First-principles data

formula; symmetry; system; functional; remark; surface energy σ [J/m^2]; observed
B2 ClCs (1 1 0) surface; -; d_slab = 5.6 Å; LDA; -; 0.23; -
hcp Pb (0001) surface; P6_3/mmc; d_slab = 14.6 Å; PBE; -; 0.32; Pb (Fm-3m): mean surface energy = 0.62 J/m² (high temperature, printed temperature unit doubtful)
CdCs2F4 (0 0 1) surface; I4/mmm; d_slab = 22.3 Å; MACE-MPA-0+D3(BJ) (machine-learned potential); -; 0.28; -
chalcopyrite AgInS2 (1 1 0) surface; I-42d; d_slab = 8.2 Å; PBEsol; -; 0.41; -
Al4MoTi (1 0 0) surface; P2/m; d_slab = 12.2 Å; PET-OMat-S (machine-learned potential); -; 1.49; -
CNNbTa (11-20) surface; R3m; d_slab = 7.9 Å; PBE; -; 2.70; -
O2Ti (10-11) surface; P3_121; d_slab = 7.8 Å; Buckingham (force field); -; 0.36; O2Ti (rutile, P42/mnm): mean surface energy = 2.2 J/m² (calorimetry)
NiCuO4; Imma; (110) surface, 4.0 Å film; PBE; doubtful: it includes the strain energy of another functional's geometry; 0.75; -
MgTaN2; P4/mmm; (110) surface, 10.9 Å film; PET-OMAD-S (machine-learned potential); -; 1.19; -
orthorhombic GeMgN2 (0 1 0) surface; -; d_slab = 10.0 Å; PBE; -; 1.62; -
VCoNiSi3; R3m; (11-20) surface, 7.6 Å film; PW91; doubtful: it includes the strain energy of another functional's geometry; 2.08; -
AsGaILi (11-20) surface; R3m; d_slab = 8.3 Å; PBE+D3; doubtful: it includes the strain energy of another functional's geometry; 0.48; -